Simulation summary

At the DFT (r2SCAN) level, Sr8Rh5 [Pm-3m] shows a mean atoms-in-molecules (AIM) basin volume for Sr of 22.1 Å^3 and a mean atoms-in-molecules (AIM) basin volume for Rh of 40.9 Å^3.

At the DFT (r2SCAN) level, AgScO2 [P63/mmc] shows a mean atoms-in-molecules (AIM) basin volume for Ag of 20.2 Å^3, a mean atoms-in-molecules (AIM) basin volume for Sc of 8.4 Å^3 and a mean atoms-in-molecules (AIM) basin volume for O of 13.3 Å^3.

At the DFT (r2SCAN) level, Zr$_2$WCo$_3$ [R-3m] shows a mean atoms-in-molecules (AIM) basin volume for Zr of 14.0 Å^3, a mean atoms-in-molecules (AIM) basin volume for W of 18.8 Å^3 and a mean atoms-in-molecules (AIM) basin volume for Co of 14.6 Å^3.

At the DFT (r2SCAN) level, TmPd2Ge [Pnma] shows a mean atoms-in-molecules (AIM) basin volume for Tm of 15.2 Å^3, a mean atoms-in-molecules (AIM) basin volume for Pd of 19.8 Å^3 and a mean atoms-in-molecules (AIM) basin volume for Ge of 16.0 Å^3.